DFT results

According to hybrid DFT (HSE06), the (010) surface of monoclinic Y6Bi3TeSe2 [C2/m] (6.4 Å film) has a density of states within about 0.2 eV of the Fermi level of 0.315 states/eV per atom.
According to r²SCAN+SOC, the (11-20) surface of hexagonal IrRhZn4Si2 [P-6m2] (8.1 Å film) has a density of states within about 0.2 eV of the Fermi level of 0.265 states/eV per atom.
According to hybrid DFT (HSE06), the (101) surface of tetragonal Hf2MnB2 [P4/mbm] (4.4 Å film) has a density of states within about 0.2 eV of the Fermi level of 0.411 states/eV per atom.
According to DFT (r2SCAN), the (11-20) surface of hexagonal BaHfAs2 [P6_3/mmc] (10.0 Å film) has a density of states within about 0.2 eV of the Fermi level of 0.145 states/eV per atom.